Calculated properties

Q: What does r2SCAN meta-GGA give for TiSi2 in Cmcm (C49 structure, axes a < c < b, in shear on (010) along [100], other stresses relaxed) (remark: past the first instability in r2SCAN)?
A: The separation of the titanium–silicon neighbours most extended by the load when sheared to 21% strain is 3.087 angstrom, the separation of the titanium–silicon neighbours most extended by the load when sheared to 22.8% strain is 3.190 angstrom and the separation of the titanium–silicon neighbours most extended by the load when sheared to 24.5% strain is 3.433 angstrom.

Task: estimate the CCSD(T)//ωB97X-D3(BJ) result for the gas-phase dissociation BMe2(dmae) → BMe(dmae) + CH3 (dmae: 2-dimethylaminoethoxo) (remark: not checked against measurements).
Answer: bond dissociation energy (BDE) at 0 K 4.11 eV